gaseous Co(SiH3)(CO)3, name: tricarbonyl(silyl)cobalt by ωB97M-V//ωB97X-D3(BJ) (remark: not checked against measurements; the double hybrid and the other functionals disagree) -> adiabatic EA (anion rearranges during geometry optimization) 2.07 eV, vertical detachment energy of the rearranged negative ion 2.70 eV
gaseous Co(CF3)(CO)2, name: dicarbonyl(trifluoromethyl)cobalt by ωB97M-V//ωB97X-D3(BJ) (remark: not checked against measurements; a ground state's spin is unsure) -> EA_adiab 1.80 eV
gaseous MgCp(tBu), name: (tert-butyl)(cyclopentadienyl)magnesium by r²SCAN-D4//ωB97X-D3(BJ) (remark: not checked against measurements; the ion is at best metastable) -> EA_adiab 0.17 eV, vertical detachment energy (VDE) of the anion 0.63 eV
gaseous RhO, name: rhodium monoxide by PBE0-D3(BJ)//ωB97X-D3(BJ) -> EA_adiab 1.31 eV
gaseous ZrF4(AsH3), name: (arsine)tetrafluorozirconium by ωB97M-V//ωB97X-D3(BJ) (remark: not checked against measurements) -> adiabatic electron affinity for forming the anion as weakly bound fragments 0.45 eV, VDE of the anionic complex of weakly interacting fragments 2.01 eV
gaseous BMe2(AsH3), name: (arsine)dimethylboron by PBE0-D3(BJ)//ωB97X-D3(BJ) (remark: not checked against measurements; the neutral has a lower form; this method's vertical and adiabatic electronic energies are in an impossible order, so at least one is poor) -> adiabatic EA (anion rearranges during geometry optimization) 3.26 eV
gaseous InBr3(C2H4), name: tribromo(ethylene)indium by r²SCAN-D4//ωB97X-D3(BJ) (remark: not checked against measurements; another form is lower in this method) -> adiabatic electron affinity for forming the anion as weakly bound fragments 2.13 eV, VDE of the anionic complex of weakly interacting fragments 3.39 eV
gaseous Ti(NCO)(NMe2)2, name: bis(dimethylamido)(isocyanato)titanium by ωB97M-V//ωB97X-D3(BJ) (remark: not checked against measurements) -> EA_adiab 0.70 eV
gaseous BMe2(Me-amd), name: (N,N'-dimethylacetamidinato)dimethylborane by B2GP-PLYP-D3(BJ)//ωB97X-D3(BJ) (remark: not checked against measurements; the ion is at best metastable; a dipole-bound anion wouldn't show in this basis) -> EA_adiab -0.77 eV
gaseous As(NH2)(OtBu)2, name: aminobis(tert-butoxy)arsine by PBE0-D3(BJ)//ωB97X-D3(BJ) (remark: not checked against measurements; the ion is at best metastable) -> EA_adiab -0.09 eV, vertical detachment energy (VDE) of the anion 1.71 eV
gaseous WCp(CO), name: carbonyl(cyclopentadienyl)tungsten by CCSD(T)//ωB97X-D3(BJ) (remark: a ground state's spin is unsure; the ion may have a lower form) -> EA_adiab 1.33 eV
gaseous La(OAc)2, name: bis(acetato)lanthanum by ωB97M-V//ωB97X-D3(BJ) (remark: not checked against measurements) -> EA_adiab 0.38 eV
gaseous CuCl, name: copper monochloride by r²SCAN-D4//ωB97X-D3(BJ) -> EA_adiab 1.56 eV
gaseous TaOF, name: fluorooxotantalum by r²SCAN-D4//ωB97X-D3(BJ) (remark: not checked against measurements; lacks much of the ion's spin-orbit lowering) -> EA_adiab 1.56 eV
gaseous SiCpF3, name: (cyclopentadienyl)trifluorosilane by CCSD(T)//ωB97X-D3(BJ) (remark: not checked against measurements; the ion is at best metastable) -> EA_adiab -0.39 eV, vertical detachment energy (VDE) of the anion 2.02 eV
gaseous V(SiH3)3, name: tris(silyl)vanadium by B2GP-PLYP-D3(BJ)//ωB97X-D3(BJ) (remark: not checked against measurements; spin-contaminated) -> adiabatic EA (anion rearranges during geometry optimization) 2.57 eV